## post-perovskite IrNaO3
r²SCAN results
bulk modulus K: 112 GPa

## KSi3As3 [Pbam]
r²SCAN results
heat of formation: -0.34 eV per atom

## Rb3LiNb4P8O32 [P1]
HSE results
crystal density: 2.92 g cm⁻³
energy above the convex hull of competing phases: 9 meV/atom

## delta-tungsten carbide(11-20) surface
r²SCAN results
work function Φ: 4.68 eV
lab value: WC (P-6m2): work function 4.3 eV